Computed values

Boltzmann equation in r2SCAN+U run on monoclinic BaCr3(P2O7)2 (P2_1/c, no. 14), temperature: 600 (remark: without scattering by spins) finished: r2SCAN+U direction-averaged lattice thermal conductivity κ_L at 600 K = 1.07 W/mK, minimum over directions of the lattice thermal conductivity κ_l at 600 K from Boltzmann transport using r2SCAN with a Hubbard U correction = 0.81 W/mK, ratio of maximum to minimum directional lattice thermal conductivity at 600 K from the Boltzmann transport equation with r2SCAN+U = 1.58